compound & space group & method & remark & ω_max(Γ) [cm⁻¹] \\
\hline
AlB2As3 & Imm2 & r²SCAN & without LO-TO splitting & 637 \\